Cu2O4NF in Fdd2 was studied in HSE, where its mean altermagnetic splitting in HSE06 equals 0.089 eV.
Within a test of r2SCAN+U's magnetic order (no splitting calculated), MoSbO4 in Cc (remark: not an altermagnet) is found to have a mean altermagnetic splitting in HSE06 of 0.000 eV.
Within a test of r2SCAN's magnetic order (no splitting calculated), ZnCu2CaO4 in P4_2/mmc (remark: not an altermagnet) is found to have a mean altermagnetic splitting in HSE06 of 0.000 eV.
Within a test of r2SCAN+U's magnetic order (no splitting calculated), NiLiO2 in C2/m (remark: not an altermagnet) is found to have a mean altermagnetic splitting in HSE06 of 0.000 eV.